First-principles data

compound; system; method; remark; thermochemical threshold energy at 0 K [eV]
gas-phase dissociative ionization e⁻ + SiF3(hmds) → SiF2(hmds) + F⁺ + 2 e⁻; hmds: bis(trimethylsilyl)amido; PBE0-D3(BJ)//ωB97X-D3(BJ); not checked against measurements; 24.20
gas-phase ion-pair formation e⁻ + Ti(NH2)2(NMe2) → Ti(NH2)2⁻ + NMe2⁺ (rearranged) + e⁻; -; r2SCAN-D4//ωB97X-D3(BJ); not checked against measurements; 9.23
the gas-phase dissociative ionization e⁻ + Pt(MeCp)HMe2 → Pt(MeCp)HMe + CH3⁺ + 2 e⁻; -; ωB97M-V//ωB97X-D3(BJ); not checked against measurements; 12.06
gas-phase dissociative ionization e⁻ + LaH(OiPr)2 → La(OiPr)2⁺ + H + 2 e⁻; -; PBE0-D3(BJ)//ωB97X-D3(BJ); not checked against measurements; 7.36
gas-phase dissociative ionization e⁻ + HfF4(NCMe) → HfF3(NCMe)⁺ + F + 2 e⁻; NCMe: acetonitrile; CCSD(T)//ωB97X-D3(BJ); not checked against measurements; 12.47
gas-phase dissociative electron attachment e⁻ + Zr(vinyl)(NMe2)3 → Zr(vinyl)(NMe2)2⁻ + NMe2; -; r2SCAN-D4//ωB97X-D3(BJ); not checked against measurements; 3.40
gas-phase dissociative electron attachment e⁻ + Pt(NH2)(acac) → Pt(acac) + NH2⁻; acac: acetylacetonato; r2SCAN-D4//ωB97X-D3(BJ); not checked against measurements; 3.23
gas-phase ion-pair formation e⁻ + BCl2(hfac) → BCl2⁺ + hfac⁻ + e⁻; hfac: hexafluoroacetylacetonato; r2SCAN-D4//ωB97X-D3(BJ); not checked against measurements; 8.72
gas-phase dissociative electron attachment e⁻ + YEt2(NH2) → YEt2 + NH2⁻; -; ωB97M-V//ωB97X-D3(BJ); not checked against measurements; 3.69
the gas-phase ion-pair formation e⁻ + Cr(C2H4)(CO)5 → Cr(CO)5⁻ + C2H4⁺ + e⁻; -; PBE0-D3(BJ)//ωB97X-D3(BJ); not checked against measurements; 9.17
gas-phase dissociative electron attachment e⁻ + Ti(NMe2)3(OSiH3) → Ti(NMe2)2(OSiH3) + NMe2⁻; -; r2SCAN-D4//ωB97X-D3(BJ); not checked against measurements; 2.92
the gas-phase dissociative ionization e⁻ + CrCp(CO)2(NO) → CrCp(CO)2⁺ + NO + 2 e⁻; -; ωB97M-V//ωB97X-D3(BJ); "not checked against measurements; far from the other functionals; the double hybrid and the other functionals disagree"; 8.39
the gas-phase ion-pair formation e⁻ + CuCl(thf) → CuCl⁻ + THF⁺ + e⁻; thf: tetrahydrofuran; CCSD(T)//ωB97X-D3(BJ); not checked against measurements; 9.76
Cl⁻ + YCl2·THF channel in gas-phase DEA to the adduct YCl3·THF; thf: tetrahydrofuran; r2SCAN-D4//ωB97X-D3(BJ); not checked against measurements; 2.06
the gas-phase dissociative electron attachment e⁻ + CoCl2(NCMe) → CoCl(NCMe) + Cl⁻; NCMe: acetonitrile; CCSD(T)//ωB97X-D3(BJ); not checked against measurements; -0.01
gas-phase dissociative ionization e⁻ + B(CH2SiMe3)Cl2 → B(CH2SiMe3)Cl⁺ + Cl + 2 e⁻; -; CCSD(T)//ωB97X-D3(BJ); not checked against measurements; 11.30
AsH2(hmds) + e⁻ → AsH2⁻ + hmds DEA channel in the gas phase; hmds: bis(trimethylsilyl)amido; r2SCAN-D4//ωB97X-D3(BJ); not checked against measurements; 1.48
gas-phase ion-pair formation e⁻ + TeMe(NiPr2) → Te(NiPr2)⁺ + CH3⁻ + e⁻; -; PBE0-D3(BJ)//ωB97X-D3(BJ); "not checked against measurements; a ground state's spin is unsure"; 9.18
gas-phase ion-pair formation e⁻ + Sn(NMe2) → Sn⁻ + NMe2⁺ (rearranged) + e⁻; -; ωB97M-V//ωB97X-D3(BJ); not checked against measurements; 7.11
the gas-phase ion-pair formation e⁻ + SnCl3(hfac) → SnCl2(hfac)⁺ + Cl⁻ + e⁻; hfac: hexafluoroacetylacetonato; PBE0-D3(BJ)//ωB97X-D3(BJ); not checked against measurements; 7.34
the gas-phase dissociative electron attachment e⁻ + Y(NCO)3 → Y(NCO)2 + NCO⁻; -; B2GP-PLYP-D3(BJ)//ωB97X-D3(BJ); not checked against measurements; 1.79
gas-phase dissociative electron attachment e⁻ + Sc(OH)(OEt)2 → Sc(OH)(OEt) + OEt⁻; -; CCSD(T)//ωB97X-D3(BJ); not checked against measurements; 3.40
dissociative electron ionisation of an isolated Sc(NCO)3 molecule into Sc(NCO)2⁺, neutral NCO and 2 outgoing electrons; -; CCSD(T)//ωB97X-D3(BJ); not checked against measurements; 12.22
the gas-phase dissociative electron attachment e⁻ + Co(vtms)(CO)2(NO) → Co(vtms)(CO)(NO)⁻ + CO; vtms: vinyltrimethylsilane; r2SCAN-D4//ωB97X-D3(BJ); "not checked against measurements; the double hybrid and the other functionals disagree"; 0.18